DFT results

At the vdW-DF2 level, the Fe-Ni-Zn compound FeNiZn2 (space group P4/mmm, No. 123) shows a DOS near E_F (about ±0.2 eV) of 0.562 states/eV per atom, an average band velocity magnitude at E_F of 4.155 10⁵ m/s, a spin polarization near E_F of -37.93 % and a max. atomic spin moment m_s of 2.240 Bohr magnetons.
According to GGA-PBEsol, FeCo4Ni2 (space group R3m) has a DOS near E_F (about ±0.2 eV) of 1.113 states/eV per atom, a spin polarization near E_F of -60.01 % and a max. atomic spin moment m_s of 2.287 Bohr magnetons.
According to SCAN+rVV10, a (0 1 0) slab of Ag5BiTe6 (silver bismuth telluride) (space group C2/m, No. 12) (18.6 Å thick layer) has a DOS near E_F (about ±0.2 eV) of 0.545 states/eV per atom.
At the GGA-PBEsol level, FePt4Pd (space group P4/mmm) shows a DOS near E_F (about ±0.2 eV) of 1.314 states/eV per atom, a spin polarization near E_F of 5.05 % and a max. atomic spin moment m_s of 2.949 Bohr magnetons.
At the GGA-PBEsol level, a (0001) film of Fe2Al (about 10 Å thick ({111} on the underlying cubic axes), with Cr for the outermost Fe) shows a DOS near E_F (about ±0.2 eV) of 0.741 states/eV per atom, a spin polarization near E_F of 16.59 % and a max. atomic spin moment m_s of 3.305 Bohr magnetons.
According to vdW-DF-C09, the Ca-Pt-Al compound CaPtAl (space group P-62m, No. 189) has a DOS near E_F (about ±0.2 eV) of 0.468 states/eV per atom.
At the HSE level, Pd4Ag3Ga (space group I4/mmm) shows a DOS near E_F (about ±0.2 eV) of 0.211 states/eV per atom.
At the r²SCAN level, SrRuPF (space group P4/nmm, No. 129) shows a DOS near E_F (about ±0.2 eV) of 0.258 states/eV per atom.
At the GGA-PBEsol level, a (1 0 0) slab of Sc-Pd-Ag compound Sc2Pd2Ag (space group P4/mbm, No. 127) (11.0 Å thick layer) (remark: doubtful) shows a DOS near E_F (about ±0.2 eV) of 0.711 states/eV per atom.
At the r2SCAN+SOC level, the (111) surface of Pd6Ag2B (space group Fm-3m) (9.3 Å film) shows a DOS near E_F (about ±0.2 eV) of 0.354 states/eV per atom.
At the GGA-PBEsol level, a (11-20) slab of Zr2SbP (space group P63/mmc, No. 194) (3.8 Å thick layer) shows a DOS near E_F (about ±0.2 eV) of 0.531 states/eV per atom.
According to r2SCAN+D3(BJ), an isolated sheet of InBi2Se4 (indium bismuth selenide) (space group R-3m, No. 166) (2-layer) has a DOS near E_F (about ±0.2 eV) of 0.641 states/eV per atom.
At the BEEF-vdW level, a (0 0 1) slab of Ti-Pd compound TiPd2 (space group I4/mmm, No. 139) (8.6 Å thick layer) shows a DOS near E_F (about ±0.2 eV) of 0.971 states/eV per atom.
According to WC, a (0 0 1) slab of PdAgF4 (palladium silver fluoride) (space group P21/c, No. 14) (8.4 Å thick layer) (remark: doubtful: a missing or small moment may come from starting with too little spin, or none) has a DOS near E_F (about ±0.2 eV) of 0.831 states/eV per atom.
According to GGA-PBEsol, a (11-20) slab of MgIn2As2 (magnesium indium arsenide) (space group P63/mmc, No. 194) (8.1 Å thick layer) (remark: doubtful) has a DOS near E_F (about ±0.2 eV) of 0.121 states/eV per atom.
According to MS-PBEl, a (0 1 0) slab of Ti-Zn-Al compound Ti3ZnAl (space group Cmcm, No. 63) (10.3 Å thick layer) has a DOS near E_F (about ±0.2 eV) of 1.540 states/eV per atom.